Computed values

r2SCAN meta-GGA predicts that a neutral C-site vacancy in a sheet of Ti2CF2 (supercell size: 45 atoms, reference: pure elements) has an E_form of 3.35 eV.